[PET-MAD-S 1.6 (machine-learned potential)] RhPdBi4 (space group P4/mmm): lowest optical phonon frequency at Γ (imaginary shown as negative) = 43.59 cm⁻¹
[PBEsol+DMFT] TaFe2Sn (space group Fm-3m) (remark: not the ground state): long-time d-shell moment in the paramagnet (maximum over sites) = 0.828 Bohr magnetons, largest unscreened (instantaneous) d-shell local moment = 1.850 Bohr magnetons
[HSE06 hybrid DFT] Sc4Ge2O (space group I4/mmm), substitutional Sn on the Ge site, 1-in-10 replacement: mean density of states in a window of roughly ±0.4 eV centred on EF = 0.601 states/eV per atom
[optPBE-vdW] Ti5Al2CN2 (space group R-3m), neutral missing Ti atom (next to 3 C), periodic cell with 40 atoms: mean density of states in a window of roughly ±0.4 eV centred on EF = 0.575 states/eV per atom
[PBEsol+SOC] γ-InSe (space group R3m), substitutional Ni on the In site (site 2 of 2), 1-in-14 replacement (remark: doubtful): cell spin magnetic moment = 0.989 Bohr magnetons
[DFT (PBEsol)] Ba2Mg3Si4 (space group P-1), substitutional Zr on the Ba site (14-fold site), 1-in-8 replacement: energy of substitution = 2.0 eV
[PBEsol+DMFT] D03 Fe3Ga, substitutional Sn on the Ga site, 12.5% Sn-doped: long-time d-shell moment in the paramagnet (maximum over sites) = 2.378 Bohr magnetons, largest unscreened (instantaneous) d-shell local moment = 2.644 Bohr magnetons
[DFT-LDA] Pd3Cu4 (space group R-3), substitutional Zn on the Cu site (next to 8 Cu), 1-in-16 replacement (remark: doubtful): mean density of states in a window of roughly ±0.4 eV centred on EF = 0.494 states/eV per atom
[HSE06 hybrid DFT] V5Si (space group Cmmm), (100) surface, 6.1 Å film (remark: doubtful: it includes the strain energy of another functional's geometry): E_surf = 2.9 J/m2
[HSE06 hybrid DFT] ordered CdS0.2Te0.8(100) surface (space group Imm2), d_slab = 6.7 Å: valence band maximum below the vacuum level = 5.9 eV
[DFT (PBEsol)] HfO2 (space group C2/m), (100) surface, 5.2 Å film: valence band maximum below the vacuum level = 7.1 eV
[r2SCAN+D3(BJ)] demicheleite-(Cl) (BiSCl), substitutional Sb on the S site, 25% Sb-doped: unit-cell parameter a = 8.069 Å, unit-cell edge length b = 3.971 Å, c = 10.30 Å, avg. dopant–NN distance (3 neighbors) = 3.012 Å, relative change in volume per atom = 6.043 %